Calculated properties

Zr2CrN3 in Immm, (001) surface, 9.3 Å film
functional: r²SCAN+rVV10
remark: doubtful: it includes the strain energy of another functional's geometry
specific surface energy: 2.98 J/m²

magnesium tungsten oxide Mg3WO6 in No. 14, Ta_W, 1 out of 4
functional: GGA-PBEsol
remark: doubtful: the moment doesn't fit the electron count, so bands are partly filled on this k-mesh
cell spin magnetic moment: 0.688 μB
largest local magnetic moment (spin contribution): 0.113 μB

B5N2P2As in I-4m2, Al substituting for B (next to 2 N), 1 in 25
functional: HSE
calculated maximum gap around the Fermi energy: 0.475 eV
calculated occupied-unoccupied gap: 0.475 eV

Mg3Ni2In2 in R-3m, (11-20) surface, 11.2 Å film
functional: HSE
electronic DOS in a window of about ±0.2 eV centered on the Fermi energy: 0.339 states/eV per atom

nickel iodide NiI3 in No. 148
functional: DFT-LDA
magnetic moment: 0.25 μB per atom

intermetallic Ir2Cu3Al3 in No. 156, (11-20)-oriented surface, 6.2 Å thin film
functional: HSE
E_vac − EF: 4.59 eV

intermetallic Co2NiCu in No. 119, (100)-oriented surface, 5.3 Å thin film
functional: HSE12s
remark: doubtful: the run may have ended in a false, metastable or unconverged electronic or spin state
E_vac − EF: 4.14 eV

tin bismuth selenide SnBiSe in No. 156, In_Bi (next to 3 Bi and 3 Se), 1 out of 8
functional: optPBE-vdW
calculated occupied-unoccupied gap: 0.000 eV

Zr2TiGeO8 in No. 3, Bi_Ge, 1 out of 4
functional: r²SCAN+D3(BJ)
cell spin magnetic moment: 1 μB
largest local magnetic moment (spin contribution): 0.155 μB

Hf3Ni2Si4 in C2/m
functional: GGA-PBEsol
electronic DOS in a window of about ±0.4 eV centered on the Fermi energy: 0.360 states/eV per atom

intermetallic Pt2Pd2Ni5 in No. 12, (100)-oriented surface, 5.2 Å thin film
functional: GGA-PBEsol
magnetic moment: 0.54 μB per atom

Cs2Mo3As3 in P-6m2, Al substituting for As (site 2 of 2), 1 in 12
functional: HSE12s
electronic DOS in a window of about ±0.4 eV centered on the Fermi energy: 0.412 states/eV per atom

strontium niobium oxide SrNb5O8 in No. 83, V_O (q = 0) (site 1 of 2), 28-atom simulation cell, with respect to the elemental phases
functional: GGA-PBEsol
E_form: 6.41 eV

RuRhCoAl in P3m1, (11-20) surface, 5.4 Å film
functional: HISS
remark: doubtful: it includes the strain energy of another functional's geometry
specific surface energy: 2.02 J/m²

intermetallic MgScAu2 in No. 225, (110)-oriented surface, 7.0 Å thin film
functional: HSE
electronic DOS in a window of about ±0.2 eV centered on the Fermi energy: 0.388 states/eV per atom

intermetallic Au2Zn3Sn2 in No. 194, Au_Zn (q = 0) (11-fold site), 42-atom simulation cell, with respect to the elemental phases
functional: GGA-PBEsol
E_form: -0.49 eV

aluminum tin telluride Al2SnTe in No. 122, Al_Te (q = 0), 32 atoms/cell
functional: GGA-PBEsol
calculated maximum gap around the Fermi energy: 0.331 eV
calculated occupied-unoccupied gap: 0.000 eV

LiO2Cl, Br_Cl in a sheet, 1 out of 8
functional: HSE
remark: doubtful
VBM depth below vacuum: 6.21 eV

WRh6Sn in P4/mmm, neutral W vacancy, 32-atom cell
functional: HSE
electronic DOS in a window of about ±0.4 eV centered on the Fermi energy: 0.533 states/eV per atom

AgAuPdSn in F-43m
functional: r²SCAN+rVV10
electronic DOS in a window of about ±0.2 eV centered on the Fermi energy: 0.326 states/eV per atom
average vF: 10.29 10⁵ m/s

Sr8AsP5 in I-4, neutral H interstitial, 28-atom cell, from the pure elements
functional: DFT-LDA
remark: doubtful: it includes the strain energy of another functional's geometry
E_form: -0.81 eV

Pb4O2SBr2 in No. 12
functional: rVV10
direction-averaged hole mass mh (harmonic mean): 1.362 m0

silver aluminum oxide in No. 194, Pt_Al, 12.5% Pt doping
functional: SCAN0
remark: doubtful
cell spin magnetic moment: 0.500 μB
largest local magnetic moment (spin contribution): 0.268 μB

Cs5H4Br in No. 12
functional: PET-OMat-S (machine-learned potential)
average volume per atom: 37.4 Å³/atom